zinc-blende ZnS(110), with one H2S for each top Zn, a third of them split into SH and H, reaction S-H* + MoO2Cl2 → S-MoO2Cl* + HCl (first ligand exchange), 1.22 nm² cell
functional: transition-state theory on r2SCAN+rVV10
remark: this method missed its lab check on barriers; the reference surface relaxed to a lower form
log10(rate/s⁻¹) per free site from the gas at 1 Torr, 100 °C: 1.4
log10(rate/s⁻¹) per free site from the gas at 1 Torr, 200 °C: 1.2
log10(rate/s⁻¹) per free site from the gas at 1 Torr, 300 °C: 1.1
log10(rate/s⁻¹) per free site from the gas at 1 Torr, 400 °C: 1.1
lg(k/s⁻¹), adsorbed state → TS, at 100 °C: 3.6
lg(k/s⁻¹), adsorbed state → TS, at 200 °C: 5.5

In-Ga-Zn oxide (amorphous, 4:2:3 metal atomic ratio), defect-free, quenched sample 4
functional: LAK ΔSCF on r2SCAN geometries
remark: such values missed their lab check; a learned potential made the glass
shift in mean XPS binding energy difference (O 1s − In 3d), referenced to crystalline In2O3: 0.08 eV
change in the site-averaged binding-energy spacing ΔE_B(O 1s − Ga 2p) on going from crystalline β-Ga2O3 to the sample: -0.34 eV
shift in mean XPS binding energy difference (O 1s − Zn 2p), referenced to crystalline ZnO: -0.34 eV

vacancy of P in free-standing monolayer phosphorene
functional: dielectric-dependent range-separated hybrid r2SCAN
remark: such values missed their lab check
acceptor ionization energy (0/−): 1.35 eV
trap depth E_c − E_t (0/−): 0.80 eV
Fermi-level position of the 0/-1 charge-state transition, with the vacuum level as zero: -4.41 eV

bare (001) surface of C54-TiSi2, Cl atom (bonded to Ti of the surface) of reacted ClF3 (split into Cl (on Ti) and 3 × F (on Ti)), coverage 0.64 per nm²
functional: r2SCAN ΔSCF on r2SCAN+rVV10 geometries
remark: its lab check passed, but had no case like this; the thin slab distorts; the surface is metastable, as it has a lower form; other products may be lower
Cl 2p3/2 core-level binding energy relative to E_F (calibrated against one experimental peak): 197.97 eV